Computed values

1. monoclinic BaNCSCl (010) (P21/m, No. 11), film 9.3 angstroms in thickness: HSE06@PBE calculated band gap 5.25 eV